{"compound": "orthorhombic TaNbW", "space_group": "Fmm2, no. 42", "method": "r2SCAN", "shear modulus μ [GPa]": 57, "Young's modulus E [GPa]": 159, "measured": "TaNbW (bcc, Im-3m): Young's modulus 316.7 GPa (film, nanoindentation)"}
{"compound": "rhombohedral LuZrN2", "space_group": "R-3m, no. 166", "method": "r2SCAN", "shear modulus μ [GPa]": 169, "Young's modulus E [GPa]": 407}